r²SCAN+rVV10 on rescaled r²SCAN geometries predicts that S trapped at a vacancy of Al in TiAl3 (I4/mmm) (the lowest of the inequivalent Al sites) (remark: not checked against measurements) has a base-10 logarithm of the number of vacancies per host atom needed to bind half of the sulfur atoms at 100 °C of -64.8, a base-10 logarithm of the number of vacancies per host atom needed to bind half of the sulfur atoms at 400 °C of -36.3 and a base-10 logarithm of the number of vacancies per host atom needed to bind half of the sulfur atoms at 800 °C of -23.1. PBEsol on rescaled r²SCAN geometries gives sulfur trapped by the silicon vacancy in RhSi (#62) (remark: not checked against measurements) a base-10 logarithm of the number of vacancies per host atom needed to bind half of the sulfur atoms at 100 °C of -75.9, a base-10 logarithm of the number of vacancies per host atom needed to bind half of the sulfur atoms at 400 °C of -42.4 and a base-10 logarithm of the number of vacancies per host atom needed to bind half of the sulfur atoms at 800 °C of -26.9.